Computed values

Calculations on Cu on Ga's site next to S on As's site in zinc-blende GaAs [F-43m] (charge -1, atom: As with 1 Cu at 2.37 Å and 3 Ga at 2.42 to 2.43 Å, 2.4 Å from the defect) with PBEsol ΔSCF on r2SCAN geometries (remark: such values missed their lab check; one k-point can split like atoms by about 0.3 eV) yield an As 3d BE shift vs. pristine crystal of -0.62 eV.